Calculated properties

Hf1 S1 Se3 Ta1 (space group Pm), sheet, 1 monolayer; LDA (remark: doubtful); electron work function: 5.24 eV
Ag2SeO4 (space group Fddd), (001) surface, 15.7 Å film; MACE-MPA-0 (machine-learned potential); specific surface energy: 0.32 J m-2
Ge1 I4 La4 Pb1 (space group C2/m); HSE06+D3; average distance d_avg from Pb to the 6 nearest atoms: 3.199 angstrom; average distance d_avg from Ge to the 6 nearest atoms: 3.108 angstrom
La1 Pt3 Sb1 (space group I4mm), (100)-oriented surface, 6.2 Å slab; HSE06 (remark: doubtful: it includes the strain energy of another functional's geometry); specific surface energy: 1.05 J m-2
Au4 Hf1 Sc1 (space group C2/m), (010)-oriented surface, 8.8 Å slab; optB88-vdW (remark: doubtful: it includes the strain energy of another functional's geometry); specific surface energy: 2.01 J m-2
Ag1 Ir1 Ni2 O6 (space group R3); PBEsol; unit cell dimension a: 5.076 angstrom; length of lattice vector c: 13.88 angstrom
TiNb3CN3 (space group Pm-3m), Si substituting for C, 1 in 4; HSE06; density of electronic states g(E) within roughly 0.4 eV on either side of the Fermi level: 0.344 states/eV per atom
Sc2FeCo3 (space group R-3m), Ti substituting for Sc, 1 in 8; MACE-MPA-0 (machine-learned potential); substitutional energy: 0.11 eV
C1 Ge7 Si8 (space group Pm), Sn dopant on a Si site (site 3 of 8), 1 of 16 replaced; r2SCAN; substitutional energy: 0.90 eV
Mg1 Sn2 Y1 (space group P4/mmm), neutral Sn-on-Y antisite defect, 32-atom host supercell; r2SCAN; average outward movement of the atoms coordinating the defect site: -0.043 angstrom; max. displacement of host atoms: 0.088 angstrom
Fe3 Ni4 Pd1 (space group Cmmm); optPBE-vdW (remark: doubtful: it includes the strain energy of another functional's geometry); ΔH_mix relative to Fe3Pd5 (Cmmm) and Fe3Ni5 (Cmmm): 16.89 meV atom⁻¹
Al3 Mo2 Zn9 (space group P-3m1), neutral Al-on-Zn antisite defect (next to 2 Al, 2 Mo and 6 Zn), relative to the pure elements, supercell of 42 atoms; r2SCAN; defect formation enthalpy ΔHf: -0.05 eV